Simulation summary

DFT (r2SCAN) gives interstitial Se in zinc-blende ZnSe (F-43m) (charge 0, atom: Se with 1 Se at 2.33 Å and 2 Zn at 2.37 to 2.47 Å, part of the defect) a Se Bader charge q (ground state) of -0.47 e and a change in Se Bader charge relative to the perfect crystal of 0.33 e.